First-principles data

1. Na3GdC3O9 [Ama2]: r²SCAN hole mass along the a-axis 1.7 mₑ, effective hole mass along the crystallographic c axis 5.1 mₑ, mh* along b 7.1 mₑ
2. CsTlAgCl3 [P21/m]: r2SCAN+rVV10 hole effective mass at 2° from [101] 2.2 mₑ, mh* along b 6.4 mₑ, hole effective mass along [10−1] 27 mₑ